Calculated properties

Crystal; Case; Functional; Remark; Result
threefold-coordinated Si atom with one dangling bond and three Si neighbours, near the interface between HfSiO4 and Si(001); 0.5 Å into the Si from interface 2, the lower (001) face of Si against HfSiO4, total charge 0, reaction: Si• + H2O → Si-OH + H; DFT-HSE06; "one path at one site in one model; the released atom ends up bonded, not free; an end point may not be fully relaxed; the path dips below its start; not checked against measurements"; energy of the initial state relative to the neutral dangling bond alone and H2O in the gas -0.02 eV
an As dangling bond (backed by three Ga) near the interface of HfO2 on GaAs(110); 1.2 Å into the GaAs from interface 2, the lower (110) face of GaAs against HfO2, total charge 0, reaction: As• + H2O → As-OH + H; HISS; "one path at one site in one model; the released atom ends up bonded, not free; an end point may not be fully relaxed; the path dips below its start; not checked against measurements"; energy of the initial state relative to the neutral dangling bond alone and H2O in the gas -0.47 eV
undercoordinated As with two Ga neighbours and one As neighbour near the Al2O3/GaAs(001) interface with an As-terminated GaAs; 1.2 Å into the GaAs from interface 1, the upper As-terminated (001) face of GaAs against Al2O3, total charge 0, reaction: As• + H2O → As-OH + H; LC-ωPBE; "one path at one site in one model; the released atom ends up bonded, not free; not checked against measurements"; "energy of the initial state relative to the neutral dangling bond alone and H2O in the gas -0.51 eV; energy of the transition state relative to the neutral dangling bond alone and H2O in the gas 0.44 eV; energy of the final state relative to the neutral dangling bond alone and H2O in the gas -0.76 eV"
a Si dangling bond (backed by three O) near the interface of SiO2 on Si(110); 4.3 Å into the amorphous SiO2 from interface 2, total charge 0, reaction: Si• + H2O → Si-OH + H; HISS; "one path at one site in one model; an end point may not be fully relaxed; the path dips below its start; not checked against measurements"; energy of the initial state relative to the neutral dangling bond alone and H2O in the gas 0.04 eV